Ca2OsH6 (Fm-3m)
functional: DFT (r2SCAN)
formation energy: -0.71 eV/atom

Ag4ZnS3 (P1)
functional: r2SCAN+rVV10
formation energy: -0.29 eV/atom